Simulation summary

r²SCAN gives LaPd3S4 in No. 223 a highest lattice vibrational frequency of 343 cm-1, an average phonon frequency of 196 cm-1, a Θ_D from the first moment of the phonon DOS of 376 K, a largest phonon band gap of 45 cm-1, a ZPE of 36.5 meV/atom and a specific heat c_v at 298 K of 0.311 J/g·K.